{"compound": "a-InGaZnO4", "system": "Zn atom (bonded to 5 O at 1.94 to 2.29 Å), no defects, quench #5", "method": "LAK on r²SCAN geometries", "remark": "such values missed their lab check; a learned potential made the glass", "⁶⁷Zn quadrupolar coupling constant C_Q [MHz]": 23.0}